At the r2SCAN level, polar orthorhombic (Pca21) ZrO$_{2}$ with Mg on 3.12% of the cation sites and compensating vacancies on 1.56% of the O sites (one Zr$_{31}$MgO$_{63}$ quasi-random supercell as a single-domain (111) film, equibiaxial strain of -3%, Voigt axes set with 1 on the long axis and 3 on the polarization vector counted from the fluorite structure) (remark: not checked against measurements) shows a piezoelectric constant d33,f of a clamped film (along its normal) of -5.77 pm/V.

According to r2SCAN+rVV10 with PBEsol's Born charges and ε∞, rutile TiO$_{2}$ ((110) film clamped to the lattice of WO2, space group Imma, the ideal rutile cell's axes a ≤ b, single domain at 0 K and fixed strain) (remark: this method missed its lab check; undoped rutile TiO2 comes out much too soft) has a lowest principal static permittivity of 31.6, a middle principal static permittivity of 64.0 and a highest principal static permittivity of 79.6.